Calculated properties

Formula  Symmetry  System  experiment  Method  Result
BaCd2TeO6  R3  -  -  r2SCAN+rVV10  formation enthalpy -1.74 eV/atom
Mg2Cd2Se3Te on In2PAs at +0.5% strain, cation first  -  -  -  PBEsol  barrier strain magnitude 1.81 %
O₂S₅W₂Zn  C2  (100) facet, against: water  -  r2SCAN+rVV10  ionisation potential from a semi-local functional 7.11 eV; depth of the conduction band minimum below the vacuum level in semilocal DFT 5.52 eV
Th2Ni7RhP  Amm2  -  -  r2SCAN  theoretical bandgap 0.00 eV
Cr³⁺ in K₂NaGaF₆ at P = 2 GPa  -  -  -  Ours   and PySCF (periodic CASCI)  ⁴A_2 → ²E transition energy 1.957 eV; ⁴T_2 vertical excitation energy 1.904 eV; Stokes shift of the ⁴T_2 emission 0.371 eV; emission energy 1.533 eV
IrOs₃Zr₂  P6₃/mmc  -  -  r2SCAN  formation enthalpy -0.53 eV/atom
B₄CKN₃  Cmcm  -  -  r2SCAN  volume 13.5 Å^3/atom
AgITe₃  Pmna  -  -  HSE06  theoretical minimum vertical gap between the valence and conduction bands 1.56 eV
AsPdPt  P6̄2m  -  -  r2SCAN  total magnetic moment per atom 0.00 Bohr magnetons per atom
La₄Sn  I4/m  (110) facet  -  r2SCAN+rVV10  surface energy γ 1.12 J/m^2
AuMg₂  Pnma  (010) facet  -  r2SCAN  surface energy γ 1.01 J/m^2
Ba₃O₉Sc₄  R3̄  -  -  r2SCAN  formation enthalpy -3.52 eV/atom
L1₀-ordered AgAu  -  -  Ag0.5Au0.5 (alloy, Fm-3m): formation enthalpy -0.95 kcal/mol (solid solution)  r2SCAN  formation enthalpy -0.08 eV/atom
B2 YIn  Pm-3m  -  -  r2SCAN  formation enthalpy -0.60 eV/atom
CaCl₁₂Hg₃Pb  C2  (001) facet  -  HSE06, with the vacuum from r2SCAN+rVV10  HSE06 ionization potential 8.42 eV; hybrid-functional (HSE06) electron affinity at the most stable facet 5.91 eV
InPd₂Sr₂  C2/c  -  -  r2SCAN  total magnetic moment per atom 0.00 Bohr magnetons per atom
1 µm layer of doped (1 × 10¹⁵/cm³) Al₄As₃Sb  -  -  -  golden-rule ionisation rates on PBE orbitals with energies matched to HSE06  impact-ionization threshold energy of electrons Eth,e 3.40 eV
Si: silicon with 1 C, 2 O and 2 H added, structure 13cb05  -  -  -  r2SCAN  energy relative to the initial configuration -0.91 eV
F₆Sr₂Zn  Ccce  -  -  r2SCAN  theoretical minimum vertical gap between the valence and conduction bands 6.30 eV
Se₃Y₂  Fddd  -  -  HSE06  theoretical minimum vertical gap between the valence and conduction bands 2.11 eV
In2O3: In2O3 with 3 O removed, in charge state +2, structure 119430  -  -  -  Ours   (PBEsol)  energy relative to the initial configuration 0.14 eV
Pb3BiO4I  Cmcm  -  -  HSE06+D3  theoretical minimum vertical gap between the valence and conduction bands 2.51 eV; crystallographic density Dx 9.26 g/cc; formation energy ΔEcp relative to the most competing phases 2 meV atom⁻¹
Pt₅Si₂  C2/c  (110) facet  -  r2SCAN  surface energy γ 1.54 J/m^2
SrIr2  Fd-3m  -  -  PBE  crystallographic density Dx 13.50 g/cc; atomisation energy per atom 5.68 eV/atom; density of states at the Fermi level 1.25 per eV per atom